* Pb4CdSTe4 (space group R-3m), -0.8% biaxial strain in the (0001) plane: GW (G₀W₀@r2SCAN) theoretical smallest direct gap 1.098 eV
* CdSnSiO5 (space group C2/c), -1.6% uniaxial strain along [001]: HSEsol theoretical smallest direct gap 4.151 eV
* SnCd4SiO8 (space group #216): rSCAN theoretical smallest direct gap 1.196 eV
* V2LuYO8 (space group #82), lattice fixed to that of LuInV2O8: r2SCAN meta-GGA theoretical smallest direct gap 3.082 eV